According to HSE06+D3(BJ), C10H8ClN3 [P-1] has a lowest optical phonon at the zone centre (negative if imaginary) of 29.51 cm⁻¹.